| Compound | Space group | Case | Theory | Remark | Result |
|---|---|---|---|---|---|
| monoclinic ZrO2 | P21/c | Ga on Zr's site next to Nb on Zr's site, in its lowest form at each charge | hybrid DFT (HSE06) | the pair may not be bound; its two charges lie on unlike sites or axes; not checked against measurements | (-2/-1) charge transition level above the VBM 4.67 eV; pressure coefficient of the energy separation from the VBM up to the (-1/-2) level 18 meV/GPa; pressure coefficient of E_C − ε(-1/-2) -21 meV/GPa |
| zinc-blende gallium arsenide | F-43m | gallium-on-arsenic antisite defect adjacent to a silicon substitutional on arsenic, lowest-energy configuration for each charge state | DFT (r2SCAN) | the spin is unsure | (-1/0) charge transition level above the VBM 0.20 eV; pressure coefficient of the energy separation from the VBM up to the (0/-1) level 1 meV/GPa; pressure coefficient of E_C − ε(0/-1) 110 meV/GPa |
| zinc-blende gallium antimonide | F-43m | zinc substitutional on gallium adjacent to an antimony vacancy, lowest-energy configuration for each charge state | DFT (r2SCAN) | one charge would lose its carrier to a band; not checked against measurements | (0/+2) charge transition level above the VBM -0.15 eV; pressure coefficient of the energy separation from the VBM up to the (+2/0) level -133 meV/GPa; pressure coefficient of E_C − ε(+2/0) 274 meV/GPa |
| 4H-SiC | P63mc | vanadium (V, which isn't a vacancy) on Si's site next to a vacancy of C, on the hexagonal site of C and the quasi-cubic site of Si, net spin 1 μB at charge +2 and 2 μB at charge +1, in a metastable form at charge +1 | DD-r2SCAN | - | (+1/+2) charge transition level above the VBM 0.48 eV; (+1/+2) charge transition level below the CBM 3.02 eV |
| monoclinic Al7BN8 | Cm | rhenium substitutional on aluminum, chemically ordered alloy, 4b site, 4 N neighbors, mean bond length 1.90 Å | hybrid DFT (HSE06) | spin-orbit coupling matters here, and is left out; less sure for a partly filled d or f shell; the host's gap may be too narrow | (0/+1) charge transition level above the VBM 3.05 eV; (0/+1) charge transition level below the CBM 2.00 eV; (-1/0) charge transition level above the VBM 3.41 eV; (-1/0) charge transition level below the CBM 1.63 eV; (-2/-1) charge transition level above the VBM 4.25 eV; (-2/-1) charge transition level below the CBM 0.80 eV |
| rutile tin dioxide | P42/mnm | rhenium substitutional on tin, total magnetic moment 1 μB for q = +2 and 2 μB for q = +1 | hybrid DFT (HSE06) | - | (+1/+2) charge transition level above the VBM 1.78 eV; (+1/+2) charge transition level below the CBM 1.08 eV |
| luzonite-type AlGa3As4 | - | lead substitutional on aluminum, ordered alloy | G0W0@r2SCAN + r2SCAN relaxation energies | spin-orbit coupling matters here, and is left out; not converged with the cell's size; not checked against measurements | (0/+1) charge transition level above the VBM 1.51 eV |
| zinc-blende BP | F-43m | Li on B's site | r2SCAN with HSE06 band edges | - | (0/+1) charge transition level above the VBM 0.42 eV; (0/+1) charge transition level below the CBM 1.54 eV; (-1/0) charge transition level above the VBM 0.78 eV; (-1/0) charge transition level below the CBM 1.18 eV; (-2/-1) charge transition level above the VBM 1.38 eV; (-2/-1) charge transition level below the CBM 0.58 eV |
| orthorhombic silicon carbodiimide nitride | Aea2 | rhenium substitutional on carbon | r2SCAN with HSE06 band edges | spin-orbit coupling matters here, and is left out; less sure for a partly filled d or f shell; the host's gap may be too narrow | (+1/+2) charge transition level above the VBM 0.85 eV; (+1/+2) charge transition level below the CBM 4.92 eV; (0/+1) charge transition level above the VBM 2.23 eV; (0/+1) charge transition level below the CBM 3.55 eV; (-1/0) charge transition level above the VBM 2.66 eV; (-1/0) charge transition level below the CBM 3.11 eV |
| monoclinic hafnium oxide | P21/c | sulfur substitutional on oxygen adjacent to an oxygen vacancy, at O sites with 3 Hf neighbors (average 2.08 Å) and 3 Hf neighbors (average 2.08 Å), spin moment 1 μB in the +3 charge state and 0 μB in the +2 charge state, with the +2 charge state in a metastable structure | HISS | it has rearranged away from the named sites; one charge is never the lowest (negative U); this method missed its lab check | (+2/+3) charge transition level above the VBM 1.59 eV; (+2/+3) charge transition level below the CBM 4.98 eV |
| cubic scandium oxide | Ia-3 | cobalt substitutional on scandium, Wyckoff 8a site, 6-fold coordinated by O, mean neighbour distance 2.12 Å | hybrid DFT (HSE06) | less sure for a partly filled d or f shell; the host's gap may be too narrow; this method missed its lab check | (0/+1) charge transition level above the VBM 1.04 eV; (0/+1) charge transition level below the CBM 4.67 eV; (-1/0) charge transition level above the VBM 2.14 eV; (-1/0) charge transition level below the CBM 3.57 eV |
| orthorhombic ZnMgO2 | Pmc21 | manganese substitutional on zinc, ordered alloy | r2SCAN with HSE06 band edges | less sure for a partly filled d or f shell; the host's gap may be too narrow; this method missed its lab check | (+1/+2) charge transition level above the VBM 0.89 eV; (+1/+2) charge transition level below the CBM 2.98 eV; (0/+1) charge transition level above the VBM 1.85 eV; (0/+1) charge transition level below the CBM 2.02 eV |